NaAu<sub>2</sub>PSe<sub>4</sub> (I222) by r2SCAN+rVV10 -> convex hull distance ΔE<sub>hull</sub> 58 meV/atom, crystal binding energy relative to isolated atoms 3.20 eV per atom, mass density 6.30 g/cm³, DFT+SOC formation energy -0.300 eV per atom
Co<sub>4</sub>Pt<sub>3</sub> (I4/mmm) by r2SCAN -> interband ε<sub>2</sub> at 0.5 eV 82, interband ε<sub>2</sub> at 0.75 eV 51, interband ε<sub>2</sub> at 1 eV 50, interband ε<sub>2</sub> at 1.25 eV 44, interband ε<sub>2</sub> at 1.5 eV 33, interband ε<sub>2</sub> at 2 eV 24
NaNi<sub>2</sub>AtO<sub>6</sub> (R3) by r2SCAN+U -> size of the spin moment per nickel atom with spin-orbit interaction included 1.67 μB
Ca<sub>2</sub>ZnPN (P2<sub>1</sub>/m) by r2SCAN shifted to the HSE06 gap -> n(589 nm) at 4° from c 2.75, refractive index at 589 nm for light polarized almost perpendicular to the bc plane 2.98, refractive index along the b axis at 589 nm 3.11
Y<sub>2</sub>TiPt<sub>9</sub> (P4/mmm) by r2SCAN -> bare Drude plasma energy 3.75 eV, minimum Drude plasma frequency over polarization directions 3.53 eV, lowest volume plasmon energy E<sub>p</sub> 12.46 eV, solar absorptance at zero transmittance 42 %, visible light transmission (VLT) through a 10 nm film 12 %, energy width ΔE of the hyperbolic window 0.00 eV
InSnF5 (Immm) by r2SCAN -> m<sub>e</sub>* along b 0.57 m0, electron effective mass along the a axis 0.60 m0, m<sub>e</sub>* along c 0.93 m0
Dy<sub>2</sub>RhSi<sub>3</sub> (P6<sub>3</sub>/mmc) by r2SCAN -> average Bader volume of Dy 16.2 Å³, average Bader volume of Rh 22.7 Å³, average Bader volume of Si 19.4 Å³
Pt2ZrGe (Cmcm) by r2SCAN (remark: metallic, and in good metals electrons carry most of the heat) -> Pugh's ratio B/G 3.00, longitudinal speed of sound 4.54 km s⁻¹, transverse acoustic velocity 2.18 km s⁻¹, Debye sound velocity v<sub>D</sub> 2.45 km s⁻¹, θ<sub>D</sub> 285 K, minimum phonon thermal conductivity 0.75 W/m-K